First-principles data

RPBE predicts that a single Fe atom adsorbed at the B step edge (triangular microfacet) of Ag(111) (remark: the same calculation in r2SCAN+rVV10 missed its lab check on barriers) has an upper-terrace diffusion barrier (hopping) of 0.059 eV, an activation energy for adatom hopping along the foot of the step of 0.324 eV, an E_hop for descent over the step (from the upper edge) of 0.413 eV, an Ehrlich–Schwoebel barrier for hopping (step-descent saddle energy minus terrace saddle energy) of 0.352 eV, an activation energy for step descent via the exchange mechanism, starting at the upper edge of 0.072 eV and an Ehrlich–Schwöbel barrier via atomic exchange (saddle-point energy at the step minus that on the terrace) of 0.011 eV.
r²SCAN+rVV10 gives a single adatom of Ir at a step of type A (square microfacet) on Ni(111) (remark: this method missed its lab check on barriers) an upper-terrace diffusion barrier (hopping) of 0.046 eV, an activation energy for adatom hopping along the foot of the step of 0.695 eV, an E_hop for descent over the step (from the upper edge) of 0.883 eV, an Ehrlich–Schwoebel barrier for hopping (step-descent saddle energy minus terrace saddle energy) of 0.698 eV, an activation energy for step descent via the exchange mechanism, starting at the upper edge of 0.010 eV and an Ehrlich–Schwöbel barrier via atomic exchange (saddle-point energy at the step minus that on the terrace) of -0.176 eV.